First-principles data

Task: estimate the rVV10 result for SnVS3Se (P3m1).
Answer: total magnetic moment per atom 0.2 μ_B/atom

Q: What does vdW-DF3-opt1 give for trigonal CaMg2PAs (P3m1, No. 156)?
A: The bulk modulus is 57 GPa.

Q: What does r2SCAN give for monoclinic Ga6P3Sb2As (Cm, No. 8)?
A: The ΔH_f is -0.4 eV atom⁻¹.

Task: estimate the HSE06 result for cubic Sc3AlN4 (Pm-3m, No. 221) (+1.5% (001) biaxial strain).
Answer: computed energy gap 1.4 eV

Q: What does r2SCAN give for trigonal Au2SnSTe2 (P3m1, No. 156)?
A: The frequency of the lowest Γ-point optical mode (negative values denote imaginary frequencies) is -98.28 cm^-1.

Q: What does r2SCAN+rVV10 give for monoclinic Sc6AsPS4 (C2/m, No. 12)?
A: The DOS within ~0.4 eV of E_F is 0.429 states/eV per atom.

Task: estimate the revTPSS result for tetragonal LaPt2As2 (I4/mmm, No. 139) (remark: doubtful: it includes the strain energy of another functional's geometry).
Answer: ΔH_f -0.9 eV atom⁻¹

Q: What does HSE06 give for cubic FrAsN2 (Fd-3m, No. 227) (remark: doubtful)?
A: The hole effective mass (harmonic mean over directions) is 0.933 m₀.

Q: What does PBEsol give for In5P4Sb (Cm)?
A: The cell volume per atom is 27 Å³ per atom.

Q: What does r2SCAN give for orthorhombic Sc3AlN (Cmmm, No. 65)?
A: The ΔH_f is -1.1 eV atom⁻¹.

Q: What does DD-RSH-CAM give for tetragonal K4OCl2 (I4/mmm, No. 139)?
A: The computed energy gap is 4.4 eV.

Q: What does HSE06 give for MgY2B6 (P6/mmm)?
A: The elastic tensor component C33 is 362.2 GPa, the elastic tensor component C44 is 137.2 GPa, the ν_VRH is 0.139, the polycrystalline P-wave velocity is 9.276 km/s, the shear sound speed (polycrystalline) is 6.006 km/s and the elastic-constant Debye temperature T_D is 874.3 K.

Q: What does PET-MAD-S 1.6 (machine-learned potential) give for BaPH (R3m)?
A: The cell volume per atom is 24 Å³ per atom.

Task: estimate the optB86b-vdW result for ZrPd2Mg (P63/mmc).
Answer: DOS within ~0.2 eV of E_F 0.644 states/eV per atom

Task: estimate the PET-OMat-S (machine-learned potential) result for tetragonal MnCo2AgN (P4/mmm, No. 123).
Answer: bulk modulus 154 GPa

Task: estimate the AM05 result for hexagonal Ga2AlSb3 (P63mc, No. 186).
Answer: cell volume per atom 29 Å³ per atom